The point defect Si_P in InP (charge 0, spin 1/2, about Cs symmetry, nucleus: In with 4 P at 2.56 to 2.57 Å, 6.47 Å from the atom with the most spin, mean of 2 alike) was studied in PBEsol on HSE06 geometries (remark: sensitive to the k-mesh; the isotropic part lacks core polarization), where its isotropic ¹¹⁵In hyperfine coupling a equals -8.53 MHz and its axial ¹¹⁵In hyperfine coupling b (A∥ = a + 2b) equals 5.34 MHz.